Calculated properties

* LuAuTe2 (space group Pna21): hybrid DFT (HSE06) calculated E_g (direct) 1.52 eV
* Ra2NiPoO6 (space group R-3m): r2SCAN+U calculated E_g (direct) 1.17 eV
* Ba3CrO5 (space group P4/mbm): r2SCAN+U maximum atomic magnetic moment μ_max 1.70 Bohr magnetons, magnetic polarization J 0.00 T, ferromagnetic stabilization energy relative to the lowest competing magnetic order -25 meV per magnetic atom
* LiMg₂InTe₄ (space group I-4): HSEsol average volume per atom 33 Å3/atom